[r2SCAN+rVV10] α-cristobalite SiO₂(101) terminated by 4.9 non-geminal single silanol groups per nm², reaction O-SiHCl2* + OH → O-SiHCl(OH)* + Cl (ligand's substitution by a radical; following O-H* + SiHCl3 → O-SiHCl2* + HCl; the grafted Si is bonded to one O of the surface), 1.63 nm² surface cell: length of the new Si-O bond in the product = 1.63 Å